Relaxed structures from a DFT study of Fe on In's site at the In core of the 30° Shockley partial in InP (F-43m)

They can include metastable forms and reference structures, such as a clean host or a free molecule. Learned potentials proposed many of the starting structures, and made any amorphous part.

The defect in the dipole's cell (FeIn287P288, charge +2, net moment 5 μB), relaxed in r2SCAN:
576
Lattice="22.3452 -20.4671 0.9988 21.172 20.4671 -0.9253 0 0 16.707" pbc="T T T"
P 13.006 9.784 -0.401
P 27.514 9.782 -0.254
In 15.432 10.63 -0.279
In 29.911 10.64 -0.34
P 15.461 13.198 -0.262
P 17.895 6.389 -0.223
P 25.144 6.375 -0.184
In 20.313 7.228 -0.186
In 27.543 7.231 -0.243
P 20.284 9.784 -0.209
In 22.697 10.629 -0.203
P 22.698 13.185 -0.171
In 17.887 14.044 -0.183
In 25.104 14.036 -0.204
P 22.814 2.967 -0.094
In 17.97 3.837 -0.147
In 25.212 3.823 -0.115
P 17.952 16.607 -0.096
P 25.128 16.59 -0.125
In 20.381 17.469 -0.073
In 15.864 0.442 0.04
In 22.955 0.415 0.048
In 30.293 0.464 0.046
P 13.525 -0.48 0.141
P 27.884 -0.427 0.066
In 20.709 -2.981 0.178
In 13.551 -3.034 0.291
In 28.01 -2.983 0.264
P 30.527 -7.237 0.401
P 32.967 -3.75 0.395
In 11.178 -6.564 0.479
In 32.941 -6.34 0.497
P 11.228 -4.05 0.49
P 8.741 -7.287 0.617
In 6.346 -3.009 0.732
In 35.406 -2.934 0.803
P 6.388 -0.446 0.866
In 4.053 0.466 0.983
P 35.535 -0.369 1.138
P 42.918 -0.436 1.081
In 40.521 0.428 1.141
P 4.406 3 1.236
In 6.86 3.828 1.3
P 6.921 6.385 1.42
In 35.939 3.92 1.475
P 35.974 6.456 1.537
P 9.973 -0.638 1.627
In 9.36 7.196 1.619
Fe 33.544 0.704 1.675
P 11.894 2.919 1.718
P 33.572 3.013 1.71
In 31.153 7.282 1.71
P 31.138 9.824 1.731
In 11.794 10.658 1.669
In 14.304 3.823 1.848
P 14.245 6.381 1.768
P 28.765 6.399 1.839
P 16.652 9.79 1.82
In 26.31 10.63 1.841
In 28.805 3.849 1.896
P 21.526 6.378 1.911
In 16.668 7.229 1.854
In 23.934 7.226 1.903
P 23.904 9.781 1.884
In 19.073 10.633 1.877
P 19.09 13.193 1.906
P 26.305 13.184 1.871
In 21.506 14.044 1.925
P 19.187 2.976 1.962
P 26.427 2.966 1.977
In 21.597 3.824 1.983
P 21.561 16.603 2.01
In 23.975 17.468 1.988
P 24.202 -0.44 2.134
In 12.244 0.408 2.143
In 19.357 0.428 2.146
In 26.599 0.415 2.11
In 21.94 -16.616 2.232
P 16.956 -0.425 2.19
P 31.55 -0.359 2.18
P 19.526 -17.482 2.272
P 22.007 -14.058 2.324
In 24.426 -13.208 2.335
In 22.001 -6.389 2.342
P 21.938 -3.834 2.27
In 17.107 -2.978 2.301
In 24.35 -2.993 2.284
In 17.213 -13.18 2.38
P 17.206 -10.631 2.416
P 24.45 -10.647 2.37
In 19.616 -9.786 2.369
In 26.872 -9.803 2.419
P 19.589 -7.232 2.356
P 26.87 -7.239 2.393
In 14.756 -6.4 2.443
P 14.713 -3.845 2.406
P 29.268 -3.818 2.377
In 31.685 -2.926 2.433
In 29.292 -6.39 2.47
In 9.963 -3.103 2.472
P 31.727 -10.693 2.567
In 12.377 -9.811 2.558
P 12.36 -7.266 2.603
P 34.159 -7.228 2.607
In 7.534 -6.438 2.713
In 36.589 -6.399 2.81
P 7.56 -3.888 2.77
In 7.82 0.427 2.797
P 36.639 -3.826 2.883
In 39.085 -2.995 2.989
P 2.956 -0.439 3.087
In 0.567 0.435 3.136
P 39.251 -0.432 3.194
In 36.862 0.464 3.203
P 8.135 2.926 3.373
P 37.101 3.004 3.533
In 34.777 7.276 3.645
In 10.594 3.719 3.745
P 10.585 6.304 3.73
In 32.35 3.933 3.756
P 32.364 6.464 3.788
In 13.002 7.206 3.838
P 13.006 9.782 3.777
In 29.928 10.655 3.83
In 27.551 7.244 3.929
P 27.526 9.795 3.921
In 15.428 10.637 3.897
P 15.45 13.207 3.91
P 15.529 2.97 3.974
P 30.005 2.998 3.993
In 17.954 3.818 4.034
P 17.888 6.376 3.954
P 25.153 6.38 3.99
In 20.306 7.224 3.992
P 20.286 9.782 3.967
In 22.699 10.634 3.974
P 22.713 13.194 4.004
In 17.878 14.044 3.991
In 25.123 14.052 3.972
P 25.188 16.613 4.049
P 22.82 2.97 4.079
In 25.216 3.827 4.056
P 17.935 16.607 4.076
In 20.361 17.465 4.104
P 27.784 -0.453 4.233
P 20.599 -0.435 4.221
In 15.665 0.425 4.24
In 22.993 0.42 4.212
In 30.143 0.453 4.151
P 23.126 -17.476 4.318
In 25.551 -16.615 4.329
In 18.339 -16.608 4.368
P 25.626 -14.058 4.427
In 20.806 -13.199 4.418
P 23.214 -7.239 4.438
In 18.382 -6.391 4.447
P 18.324 -3.837 4.382
P 25.578 -3.843 4.391
In 20.726 -2.987 4.353
In 27.996 -3.004 4.436
P 13.225 -0.435 4.368
P 18.393 -14.052 4.458
In 28.052 -13.217 4.499
P 28.088 -10.653 4.519
P 20.817 -10.642 4.456
In 16.005 -9.794 4.516
In 23.233 -9.797 4.454
P 15.978 -7.245 4.513
In 25.633 -6.403 4.468
In 13.478 -2.985 4.472
P 13.603 -10.654 4.612
In 30.515 -9.814 4.634
P 30.526 -7.237 4.579
P 32.971 -3.765 4.572
In 11.115 -6.356 4.665
In 32.945 -6.356 4.673
P 11.059 -3.767 4.683
P 8.736 -7.261 4.792
In 6.433 -3.001 4.899
In 35.419 -3.007 4.982
P 6.728 -0.441 4.989
In 4.282 0.425 5.123
P 35.716 -0.446 5.336
P 42.842 -0.44 5.258
In 40.453 0.437 5.306
P 4.442 2.979 5.4
In 6.883 3.811 5.457
In 35.979 3.925 5.646
P 6.931 6.374 5.582
In 33.53 0.665 5.715
P 35.977 6.46 5.726
In 9.364 7.196 5.788
In 11.794 10.656 5.846
P 11.844 2.884 5.925
P 33.558 3.149 5.866
P 14.232 6.357 5.949
In 31.147 7.281 5.89
P 31.137 9.823 5.905
In 14.276 3.792 6.037
P 28.759 6.402 6.016
In 16.657 7.216 6.029
P 16.648 9.78 5.992
In 26.308 10.625 6.016
P 19.193 2.976 6.135
In 28.792 3.855 6.072
P 21.527 6.377 6.085
In 23.935 7.224 6.076
P 23.902 9.778 6.059
In 19.07 10.627 6.051
P 19.09 13.189 6.075
P 26.299 13.177 6.052
In 21.507 14.044 6.095
In 23.98 17.477 6.144
P 26.417 2.967 6.156
In 21.602 3.823 6.156
P 21.568 16.604 6.172
P 16.976 -0.435 6.286
P 24.18 -0.444 6.325
P 31.376 -0.441 6.287
In 19.37 0.426 6.279
In 26.57 0.418 6.308
P 19.509 -17.479 6.448
In 21.926 -16.613 6.41
P 21.999 -14.057 6.5
In 24.416 -13.202 6.513
P 24.444 -10.645 6.546
P 19.586 -7.232 6.541
In 21.998 -6.392 6.523
P 14.713 -3.855 6.532
P 21.934 -3.836 6.456
In 17.106 -2.986 6.456
In 24.345 -2.996 6.465
In 17.216 -13.176 6.56
P 17.205 -10.628 6.602
In 19.617 -9.786 6.55
In 26.867 -9.808 6.599
P 26.861 -7.245 6.57
In 14.761 -6.408 6.599
In 29.284 -6.405 6.65
P 29.249 -3.836 6.556
In 31.676 -2.996 6.617
In 12.107 0.401 6.564
P 31.727 -10.694 6.74
In 12.376 -9.818 6.692
P 12.362 -7.274 6.691
P 34.16 -7.231 6.788
In 7.528 -6.452 6.9
In 9.928 -3.102 6.912
In 36.591 -6.407 6.998
P 7.529 -3.907 6.99
P 36.638 -3.834 7.086
In 39.086 -3.005 7.173
P 2.984 -0.427 7.173
In 0.587 0.436 7.247
In 7.679 0.443 7.222
P 39.266 -0.443 7.4
In 36.899 0.476 7.49
P 8.09 2.961 7.574
P 9.932 -0.629 7.737
P 37.095 3.017 7.728
In 34.771 7.304 7.83
In 10.561 3.738 7.941
P 10.575 6.317 7.909
In 32.336 3.933 7.989
P 32.363 6.468 7.97
In 12.997 7.207 8.015
P 13.006 9.782 7.953
In 29.912 10.638 8.004
P 15.559 2.975 8.148
P 17.896 6.389 8.13
In 27.542 7.232 8.112
P 20.284 9.784 8.143
P 27.514 9.782 8.099
In 15.433 10.627 8.072
P 15.463 13.195 8.086
In 25.104 14.035 8.149
P 29.993 3.005 8.169
In 17.971 3.837 8.206
In 25.209 3.822 8.241
P 25.144 6.374 8.168
In 20.314 7.228 8.168
In 22.697 10.629 8.151
P 22.697 13.185 8.181
In 17.89 14.038 8.166
P 17.959 16.601 8.247
P 25.127 16.59 8.227
P 22.812 2.966 8.259
In 20.387 17.468 8.276
P 27.789 -0.45 8.407
P 20.548 -0.431 8.404
In 15.866 0.441 8.394
In 22.951 0.414 8.396
In 30.152 0.471 8.351
P 23.134 -17.477 8.481
In 25.561 -16.618 8.487
In 20.707 -2.983 8.53
P 13.526 -0.48 8.494
In 18.34 -16.606 8.552
P 18.394 -14.052 8.637
P 25.63 -14.061 8.593
In 20.806 -13.2 8.598
P 20.819 -10.644 8.634
In 23.234 -9.799 8.634
P 23.215 -7.242 8.615
In 18.368 -6.384 8.626
In 25.632 -6.404 8.647
P 18.301 -3.829 8.561
P 25.576 -3.845 8.569
In 13.552 -3.034 8.645
In 27.991 -3.003 8.618
In 28.06 -13.231 8.666
P 28.089 -10.664 8.694
In 15.991 -9.783 8.696
P 15.959 -7.231 8.695
P 13.578 -10.616 8.791
In 30.515 -9.821 8.811
P 30.525 -7.243 8.757
In 11.178 -6.565 8.832
P 11.229 -4.051 8.843
P 32.971 -3.766 8.76
In 32.945 -6.359 8.854
P 8.741 -7.289 8.966
In 6.346 -3.01 9.084
In 35.416 -2.968 9.176
P 6.386 -0.447 9.217
In 4.051 0.465 9.331
P 42.931 -0.437 9.422
In 40.54 0.431 9.472
P 35.629 -0.408 9.551
P 4.405 2.999 9.588
In 6.859 3.827 9.653
In 35.958 3.924 9.847
P 6.92 6.383 9.773
P 35.978 6.46 9.898
P 9.972 -0.638 9.981
In 9.359 7.194 9.973
In 11.794 10.652 10.024
P 11.894 2.918 10.072
P 33.545 3.155 10.075
P 14.245 6.38 10.121
In 31.14 7.3 10.065
P 31.134 9.838 10.083
In 14.304 3.822 10.202
P 28.761 6.397 10.195
In 16.668 7.228 10.207
P 16.652 9.788 10.173
P 23.905 9.78 10.237
In 19.073 10.631 10.23
In 26.31 10.63 10.196
P 26.305 13.184 10.224
P 19.189 2.976 10.317
P 26.422 2.967 10.335
In 21.599 3.822 10.339
In 28.802 3.847 10.276
P 21.527 6.377 10.265
In 23.935 7.225 10.258
P 19.09 13.191 10.259
In 21.506 14.044 10.278
In 23.976 17.468 10.341
P 21.562 16.603 10.362
P 31.306 -0.456 10.47
P 16.959 -0.424 10.544
P 24.178 -0.446 10.491
In 12.244 0.407 10.496
In 19.362 0.428 10.502
In 26.565 0.417 10.477
In 33.542 0.677 10.521
P 19.526 -17.481 10.621
In 21.94 -16.617 10.582
P 21.931 -3.837 10.624
In 24.342 -2.997 10.64
P 22.005 -14.061 10.676
In 17.216 -13.175 10.737
In 24.424 -13.212 10.688
P 24.445 -10.653 10.723
In 19.617 -9.786 10.723
P 26.857 -7.252 10.747
P 19.586 -7.233 10.71
In 21.998 -6.391 10.696
P 29.236 -3.846 10.735
In 17.108 -2.977 10.655
P 17.206 -10.628 10.771
In 26.866 -9.814 10.773
In 14.756 -6.398 10.797
In 29.278 -6.412 10.826
P 14.714 -3.843 10.76
In 9.962 -3.103 10.825
In 31.657 -2.995 10.795
P 31.726 -10.696 10.921
In 12.378 -9.808 10.914
P 12.36 -7.263 10.957
P 34.163 -7.235 10.965
In 7.535 -6.441 11.064
P 7.559 -3.889 11.123
In 7.817 0.426 11.15
In 36.598 -6.418 11.167
P 36.659 -3.85 11.243
In 39.107 -3.017 11.344
P 2.96 -0.439 11.438
In 0.572 0.436 11.486
P 39.356 -0.462 11.55
In 36.996 0.42 11.613
P 8.134 2.925 11.726
P 37.114 2.982 11.892
In 34.781 7.286 12.007
In 10.593 3.718 12.099
P 10.584 6.303 12.084
P 13.006 9.78 12.133
In 32.346 4.006 12.175
P 32.352 6.522 12.153
In 13.001 7.204 12.192
In 29.927 10.658 12.188
P 15.53 2.97 12.328
P 17.888 6.376 12.308
P 25.155 6.379 12.346
In 20.307 7.224 12.346
In 27.553 7.243 12.29
P 20.285 9.783 12.321
P 27.526 9.795 12.276
In 15.43 10.63 12.253
In 22.699 10.635 12.328
P 15.454 13.198 12.27
In 17.882 14.035 12.349
In 25.123 14.053 12.326
P 22.823 2.97 12.437
P 30.022 2.984 12.351
In 17.955 3.818 12.388
In 25.219 3.825 12.422
P 22.713 13.194 12.358
P 17.943 16.596 12.438
P 25.186 16.614 12.403
In 20.367 17.461 12.46
P 27.742 -0.459 12.596
P 20.602 -0.434 12.58
In 15.667 0.425 12.594
In 22.997 0.42 12.582
In 30.101 0.424 12.559
P 23.126 -17.476 12.67
In 18.343 -16.61 12.723
In 25.551 -16.616 12.682
P 18.325 -3.836 12.736
P 25.568 -3.849 12.747
In 20.726 -2.986 12.709
P 13.226 -0.435 12.721
P 18.396 -14.054 12.811
P 25.627 -14.059 12.781
In 20.808 -13.2 12.772
P 20.816 -10.643 12.81
In 23.232 -9.799 12.809
P 23.21 -7.242 12.792
In 18.384 -6.388 12.802
In 25.628 -6.407 12.824
In 13.478 -2.984 12.826
In 27.983 -3.008 12.799
In 28.053 -13.217 12.853
P 28.088 -10.654 12.873
In 16.008 -9.788 12.872
P 15.98 -7.241 12.868
P 30.528 -7.237 12.933
P 32.983 -3.76 12.925
P 13.606 -10.646 12.967
In 30.516 -9.814 12.989
In 11.115 -6.354 13.018
In 32.948 -6.353 13.028
P 11.059 -3.765 13.036
P 8.736 -7.259 13.146
In 6.432 -3.003 13.253
In 35.444 -3.006 13.334
P 6.726 -0.442 13.343
In 4.279 0.425 13.479
P 42.873 -0.445 13.619
P 35.8 -0.467 13.705
In 40.495 0.436 13.682
In 33.561 0.665 13.713
P 4.441 2.979 13.755
In 6.882 3.811 13.811
P 6.931 6.374 13.936
In 35.978 3.917 14
P 35.984 6.455 14.078
In 9.363 7.196 14.142
P 33.573 3.135 14.216
In 11.794 10.66 14.201
P 11.843 2.884 14.279
P 14.231 6.357 14.303
In 31.143 7.295 14.268
P 16.648 9.779 14.349
P 31.135 9.835 14.268
In 14.275 3.792 14.39
In 28.814 3.842 14.433
P 21.527 6.378 14.439
P 28.762 6.395 14.373
In 16.657 7.216 14.383
In 23.936 7.225 14.431
P 23.902 9.778 14.413
In 19.07 10.627 14.407
In 26.308 10.626 14.371
P 19.091 13.188 14.435
P 26.298 13.178 14.406
P 19.193 2.977 14.49
P 26.431 2.967 14.516
In 21.602 3.824 14.512
In 21.508 14.043 14.451
P 21.568 16.603 14.532
In 23.98 17.477 14.501
P 16.976 -0.434 14.641
P 31.448 -0.403 14.618
In 19.37 0.427 14.636
P 24.196 -0.439 14.695
In 26.594 0.418 14.698
P 19.516 -17.477 14.803
In 21.931 -16.612 14.765
P 21.937 -3.834 14.812
In 17.106 -2.985 14.811
In 24.348 -2.993 14.824
P 22.003 -14.056 14.855
In 17.219 -13.175 14.913
In 24.419 -13.2 14.867
P 24.447 -10.642 14.9
In 19.619 -9.784 14.904
P 19.588 -7.23 14.895
P 26.866 -7.241 14.923
In 22 -6.389 14.878
P 14.714 -3.853 14.886
P 29.259 -3.827 14.906
In 12.107 0.401 14.917
P 17.209 -10.626 14.956
In 12.376 -9.814 15.047
In 26.869 -9.804 14.953
P 12.362 -7.27 15.045
In 14.761 -6.406 14.954
In 29.287 -6.395 15.001
In 31.68 -2.952 14.955
P 31.728 -10.693 15.095
P 34.159 -7.227 15.144
In 7.528 -6.452 15.255
P 7.528 -3.906 15.344
In 9.927 -3.101 15.266
In 36.592 -6.409 15.355
P 36.643 -3.84 15.444
In 39.088 -3.004 15.529
P 2.987 -0.428 15.534
In 0.591 0.436 15.617
In 7.678 0.443 15.577
P 39.289 -0.445 15.757
In 36.915 0.463 15.861
P 8.089 2.961 15.928
P 9.931 -0.629 16.091
P 37.105 3.01 16.08
In 34.77 7.305 16.176
In 10.561 3.739 16.295
P 10.575 6.318 16.262
P 32.373 6.447 16.324
In 32.383 3.901 16.359
In 12.997 7.209 16.368
P 15.558 2.975 16.501
P 30.024 2.997 16.525
P 23.135 -17.476 16.839
In 25.562 -16.617 16.843
P 20.551 -0.429 16.76
In 18.342 -16.607 16.908
P 25.631 -14.06 16.947
P 18.302 -3.828 16.915
P 25.593 -3.833 16.922
P 18.398 -14.052 16.99
In 20.81 -13.197 16.952
In 28.061 -13.228 17.02
P 28.091 -10.661 17.047
P 20.823 -10.641 16.987
In 15.992 -9.783 17.048
In 23.238 -9.793 16.988
P 15.96 -7.23 17.048
P 23.223 -7.235 16.969
In 18.369 -6.383 16.98
In 25.641 -6.393 17
P 13.579 -10.615 17.143
In 30.516 -9.815 17.165
